DFT results

At the r2SCAN+rVV10 with HSE06 band edges level, a HfTe2 (0001) (P-3m1) contact on AlAs (111)B (F-43m), coincidence cell 3 (remark: this method failed a lab check: a barrier's change between two metals on one substrate) shows an electron barrier of 1.77 eV and a hole barrier of 0.206 eV. At the r2SCAN+rVV10 with HSE06 band edges level, a Zr3Te (100) (I-4) contact on BeSe (100) (F-43m) (remark: this method failed a lab check: a barrier's change between two metals on one substrate) shows an electron barrier of 1.38 eV and a hole barrier of 1.95 eV. At the r2SCAN+rVV10 with HSE06 band edges level, P21/m MoTe2(001) on P42/mnm SnO2(110) (remark: this method failed a lab check: a barrier's change between two metals on one substrate) shows an electron barrier of -0.319 eV and a hole barrier of 3.17 eV. According to r2SCAN+rVV10 with HSE06 band edges, an Al (110) (Fm-3m) contact on LaFeO3 (100) (Pnma) (remark: this method failed a lab check: a barrier's change between two metals on one substrate) has an electron barrier of 1.10 eV and a hole barrier of 2.56 eV. According to r2SCAN+rVV10 with HSE06 band edges, a Ta2Ni (211) (I4/mcm) contact on GeO2 (100) (P4_2/mnm) (remark: this method failed a lab check: a barrier's change between two metals on one substrate) has an electron barrier of -0.215 eV and a hole barrier of 3.97 eV. According to r2SCAN+rVV10 with HSE06 band edges, a W (100) (Pm-3n) contact on BaH2 (100) (Pnma) (remark: this method failed a lab check: a barrier's change between two metals on one substrate) has an electron barrier of 1.50 eV and a hole barrier of 2.38 eV. At the r2SCAN+rVV10 with HSE06 band edges level, monolayer PtTe2 on Sb(0001) (remark: this method failed a lab check: a barrier's change between two contacts, against spectra) shows an electron barrier of 0.412 eV and a hole barrier of 0.239 eV. At the r2SCAN+rVV10 with HSE06 band edges level, a Pt (110) (Fm-3m) contact on Ga2AsP (100) (P-4m2) [zincblende (110)] (remark: this method failed a lab check: a barrier's change between two metals on one substrate) shows an electron barrier of 0.924 eV and a hole barrier of 0.836 eV. According to r2SCAN+rVV10 with HSE06 band edges, Mo(110) on SnO2(110) (rutile structure) has an electron barrier of -0.359 eV. At the r2SCAN with HSE06 band edges level, RhSi on a ZnS (110) substrate (remark: this method failed a lab check: a barrier's change between two contacts on one III–V crystal; this method failed a lab check: a barrier's change between two nitrides or other such compounds on Si or Ge) shows an electron barrier of 1.54 eV and a hole barrier of 1.82 eV. At the r2SCAN+rVV10 with HSE06 band edges level, the 1L-SnSe2/VS2 interface (remark: this method failed a lab check: a barrier's change between two contacts, against spectra) shows an electron barrier of 0.453 eV and a hole barrier of 0.982 eV. According to r2SCAN+rVV10 with HSE06 band edges, a Mo3Si (100) (Pm-3n) contact on SrS (100) (Fm-3m) (remark: this method failed a lab check: a barrier's change between two metals on one substrate) has an electron barrier of 0.553 eV and a hole barrier of 2.86 eV. According to r2SCAN+rVV10 with HSE06 band edges, I4/mmm In(101) on P63/mmc AgAlO2(10-10) (remark: this method failed a lab check: a barrier's change between two metals on one substrate) has an electron barrier of 0.730 eV and a hole barrier of 2.15 eV. At the r2SCAN with HSE06 band edges level, Os on a GaSb (110) substrate (remark: this method failed a lab check: a barrier's change between two contacts on one III–V crystal; this method failed a lab check: a barrier's change between two nitrides or other such compounds on Si or Ge) shows an electron barrier of 0.136 eV and a hole barrier of 0.401 eV. According to r2SCAN+rVV10 with HSE06 band edges, Fd-3m HfW2(100) on I-42d ZnSiAs2(100) (remark: this method failed a lab check: a barrier's change between two metals on one substrate) has an electron barrier of 1.23 eV and a hole barrier of 0.462 eV. According to r2SCAN+rVV10 with HSE06 band edges, the 1L-WSSe (S side down)/graphite interface (remark: this method failed a lab check: a barrier's change between two contacts, against spectra) has an electron barrier of 0.469 eV and a hole barrier of 1.46 eV.